Sc4Rh2PtAu in R-3m / r²SCAN / calculated band gap: 0.00 eV
FeRaTeO6 in P312 / r2SCAN+U / effective valence band density of states (300 K): 1.5e+20 cm⁻³ / splitting between the top valence band and the next same-spin band: 0.93 eV / absolute VBM↑–VBM↓ separation: 0.88 eV
IrFe2Zr6 in Immm / r²SCAN / volume per atom: 19.2 Å^3/atom
HfCaSi2O7 in C2 / r²SCAN / Vzz at the Ca nucleus: 5.77 ×10²¹ V/m² / η of the EFG at Ca: 0.47 / Ca NQCC (absolute value): 5.69 MHz / Ca NQR frequency ν_NQR (highest line): 1.19 MHz / Vzz at the Hf nucleus: 14.1 ×10²¹ V/m² / η of the EFG at Hf: 0.98
Cu5Pd6Cr in Cmmm / r²SCAN / plasma frequency: 2.95 eV / √⟨v_F²⟩: 3.27 ×10⁵ m/s / product of resistivity and mean free path: 22.7 ×10⁻¹⁶ Ω m² / minimum plasma frequency: 2.85 eV / largest principal plasma frequency: 3.12 eV / resistivity × MFP along the best axis: 20.6 ×10⁻¹⁶ Ω m²
CaCo3C4O12 in P1 / r2SCAN+U / volume per atom: 10.3 Å^3/atom
Sc12Mg3Zr in P4/mmm / r²SCAN / Vzz at the Zr nucleus: 1.98 ×10²¹ V/m² / η of the EFG at Zr: 0.00 / Zr NQCC (absolute value): 8.44 MHz / Zr NQR frequency ν_NQR (highest line): 2.53 MHz
Pd2Ca3P4 in C2/m / r²SCAN / mean atoms-in-molecules (AIM) basin volume for Ca: 13.3 Å3 / mean atoms-in-molecules (AIM) basin volume for Pd: 22.4 Å3 / mean atoms-in-molecules (AIM) basin volume for P: 22.4 Å3
In in R-3m / r²SCAN / electronic density of states at the Fermi level N(EF): 0.39 per eV per atom
ZnPtYb in Pnma / r²SCAN / plasma frequency: 3.42 eV / √⟨v_F²⟩: 3.65 ×10⁵ m/s / product of resistivity and mean free path: 16.4 ×10⁻¹⁶ Ω m² / minimum plasma frequency: 3.02 eV / largest principal plasma frequency: 3.77 eV / resistivity × MFP along the best axis: 13.4 ×10⁻¹⁶ Ω m²
PtRh3La2Ge4 in P-4m2 / r²SCAN / incompressibility: 141 GPa
ZnInTiF6 in C2/c / r2SCAN+U / effective valence band density of states (300 K): 1.6e+21 cm⁻³ / splitting between the top valence band and the next same-spin band: 0.00 eV / absolute VBM↑–VBM↓ separation: 1.45 eV